Compound; Space group; Theory; Remark; Result
H4K2Na2Pd; I4mm; r2SCAN+rVV10; -; net magnetization 0.00 Bohr magnetons per atom
cubic CsF3V; -; r2SCAN+U; -; "calculated density 5.09 g/cm3; energy above the lowest-energy combination of other phases 11 meV/atom"
Co3F15Sc2; Pmm2; r2SCAN+U; -; V/N 15.3 A^3/atom
BaMg2IrH8; P-3m1; r2SCAN meta-GGA; -; formation energy from the elements -0.46 eV per atom
C2CoTh; Amm2; r2SCAN meta-GGA; -; net magnetization 0.00 Bohr magnetons per atom
AlCs2F6K; P-1; r2SCAN meta-GGA; -; calculated band-gap energy 7.38 eV
F2LaLuO2; C2/c; HSE06 hybrid DFT; -; V/N 15.1 A^3/atom
Cl4TiV; P2/m; r2SCAN+U+rVV10; the magnetic order is undecided; "largest atomic magnetic moment 2.48 μ_B; saturation magnetization 0.09 T; energy of the lowest non-ferromagnetic order relative to the ferromagnetic state -35 meV per magnetic atom"